HSE06 predicts that interstitial Mn in gamma-InSe in R3m (remark: a lower state may be missing; a further charge may be stable; this method missed its lab check) has a highest stable charge of 2 e and a lowest stable charge of 0.00 e.

HSE06 gives Ag on B's site in Al7BN8 in Cm (an ordered alloy) a highest stable charge of 1 e and a lowest stable charge of -2 e.